Calculations on the elementary step MoF6* → MoF5* + F* on Zn-covered Mo(110) with 14.3 preadsorbed Zn atoms per nm² (1.12 nm² cell) with optB88-vdW//rev-vdW-DF2 (remark: the same calculation in rev-vdW-DF2 missed its lab check on clean surfaces' barriers; DFT didn't follow the whole path; the clean surface's value is doubtful; it binds differently on the clean surface) yield a ΔΔE_TS (covered − clean, each vs. gas phase) of 1.18 eV.
Calculations on the reaction Ru(tmm)(CO)3* → Ru(CO)3* + tmm* on Ru(0001) precovered with 7.5 H per nm² (1.59 nm² cell, tmm: trimethylenemethane) with optB88-vdW//rev-vdW-DF2 (remark: the same calculation in rev-vdW-DF2 missed its lab check on clean surfaces' barriers; DFT didn't follow the whole path; the clean surface's value is doubtful) yield a ΔΔE_TS (covered − clean, each vs. gas phase) of 0.24 eV.